Computed values

At the r2SCAN+rVV10 level, MoO₂Cl₂ on pristine rutile-type TiO₂(110) (molecular adsorption, coverage 0.87 nm⁻²) (remark: at best metastable, as a reacted form is lower in r2SCAN+rVV10) shows a Bader net charge on the adsorbed molecule or its fragments of -0.05 e and a vacuum-level change caused by the adsorbate of 0.50 eV.